{"formula": "Cl_O in a-InGaZnO4", "case": "on the oxygen site formerly bound to gallium at 1.90 Å, zinc at 2.13 Å and indium at 2.18 and 2.25 Å", "xc": "HSE06 (relaxed in HSE06)", "remark": "a learned potential made the glass; not checked against measurements; one site in one model; includes a lasting rearrangement of the glass", "Fermi level, counted upwards from the conduction band minimum, at which the ion takes two electrons and parts into a neutral O vacancy and a distant ion (charge +1) [eV]": 0.64}